DFT results

At the B2GP-PLYP-D3(BJ)//ωB97X-D3(BJ) level, the gas-phase dissociation Rh(acac)(chd) → Rh(chd) + acac (acac: acetylacetonato, chd: 1,3-cyclohexadiene) (remark: not checked against measurements) shows a D_0 of 4.86 eV. According to B2GP-PLYP-D3(BJ)//ωB97X-D3(BJ), gaseous SiMe2I2 (name: diiododimethylsilane) (remark: not checked against measurements) has a vertical IP of 9.07 eV, an adiabatic ionization energy (rearranged cation) of 8.75 eV, an adiabatic electron affinity EA_ad of 0.70 eV and a first VDE of the corresponding monoanion of 2.12 eV. At the optB88-vdW//rev-vdW-DF2 level, the decomposition of surface-bound Al(CH3)I to surface-bound AlI and CH3 on aluminum-terminated Al3Ti(110) (remark: this method puts whole depositions too far uphill) shows a ΔE_rxn (species adsorbed separately) of 0.49 eV. According to r2SCAN+rVV10 on rescaled rev-vdW-DF2 geometries, the Pd_Ti defect 1.8 Å beneath the Si-terminated (111) surface of C54-TiSi2 (axes a < b < c) (remark: the same calculation in rev-vdW-DF2 missed its lab check on pure metals; the clean surface is partly reconstructed) has a Pd-for-Ti substitution energy vs. solid palladium and titanium of 1.43 eV and an energy change on moving the impurity to this site from an equivalent site 4.7 Å below the surface of -0.38 eV. At the r2SCAN-D4//ωB97X-D3(BJ) level, the gas-phase reaction HfCpCl3 + cyclo[NHSiH2NHSiH2] → Hf(cyclo[NSiH2NHSiH2])CpCl2 + HCl (second reactant: a molecular model of a silazane ring of two Si; surface modeled: silicon nitride) (remark: not checked against measurements; the saddle lies below the separated products; a structure keeps a stray imaginary mode; a lower saddle may exist) shows a ΔH‡(298 K) relative to separated reactants on the singlet surface of 42.5 kJ/mol. According to optB88-vdW//rev-vdW-DF2, PH3 adsorbed on Al-terminated RuAl(100) (remark: the same calculation in rev-vdW-DF2 missed its lab check) has a ΔE_ads (negative for stable adsorption) of -0.62 eV. At the ωB97M-V/SMD//B3LYP-D4 with no outer waters level, aqueous [NbO(OH)(H2O)4]²⁺ (distorted octahedral, singlet) shows a HOMO energy of -11.981 eV, an E(LUMO) (may correspond to a diffuse state) of -0.304 eV, a continuum solvation free energy ΔG_solv of -1051.1 kJ/mol and a dipole moment (origin at the center of mass) of 15.85 D. At the ωB97X-D3(BJ) level, gaseous RhI(CO)2⁺ (doublet, cation of: dicarbonyliodorhodium) shows a ZPVE of 0.466 eV, a lowest harmonic frequency of 60 cm⁻¹ and a largest harmonic wavenumber of 2295 cm⁻¹. At the a collision-limit estimate on PBE0-D3(BJ) level, the gas-phase reaction Cu(acac)(PH3) → Cu(acac) + PH3 (acac: acetylacetonato) (remark: not checked against measurements) shows a common logarithm of an upper bound on the high-pressure-limit rate constant in s⁻¹ at 200 °C of 1.2, a common logarithm of an upper bound on the high-pressure-limit rate constant in s⁻¹ at 300 °C of 3.9 and a common logarithm of an upper bound on the high-pressure-limit rate constant in s⁻¹ at 400 °C of 5.8. According to transition-state theory on optB88-vdW//r2SCAN+rVV10, MoF6 adsorbed on pristine Mo(110) (1.12 nm² cell, gas at 10 Pa) (remark: not checked against measurements) has a log10(θ) at adsorption-desorption equilibrium for the intact molecule, 250 °C, reactions ignored of 0.0. At the CCSD(T)//ωB97X-D3(BJ) level, the gas-phase ion-pair formation e⁻ + CMe → C⁻ + CH3⁺ + e⁻ (remark: not checked against measurements) shows a 0 K thermochemical threshold energy of 12.18 eV. According to PBEsol+SOC + Landauer transport, the Σ5 (310)[001] symmetric tilt grain boundary in bcc W (remark: the same calculation in r2SCAN missed its lab check; may not be converged) has an area-specific resistance of 1.23 fΩ m², an electron reflection coefficient R (mean) of 49.9 % and an areal Landauer conductance of 0.4045 ×10¹⁵ S/m².